DFT results

With r2SCAN+rVV10//rev-vdW-DF2, we obtain for CHC* + O* -> C2* + OH* on Cu (111) (remark: not checked against measurements) a reaction energy (each species adsorbed separately) of -0.08 eV.

With HSE06 hybrid DFT, we obtain for O vacancy near the amorphous HfO2/amorphous InGa3Zn2O8 interface (z = 2.6 Å into a-InGa3Zn2O8 (z = 0 at interface 2), bonding neighbors: 1 Ga, 1 In, 1 Zn, EF = 0 at the a-InGa3Zn2O8 VBM, O2 molecules as chemical potential reference) (remark: one site in one model; not converged with the cell's size; a lower structure may be missing; not checked against measurements) a formation energy (charge +2) of -1.97 eV.

Calculations on a hafnium–carbon defect pair (Hf_Al–C_O) in α-Al2O3 (defect charge -1, C1 point symmetry) with RPBE at r2SCAN's lattice yield a mean distance from C to 2 Al neighbours (for the defect's C) of 1.856 Å.

Calculations on the reaction NbF5* + H* → NbF4* + HF* on Si-terminated NbSi2(10-12) with RPBE//rev-vdW-DF2 (remark: the saddle is only one stage's, and another may be higher; the barrier may be too low, as DFT didn't follow the whole path; DFT didn't follow the whole path) yield an activation barrier from the separately adsorbed reactants of 1.55 eV.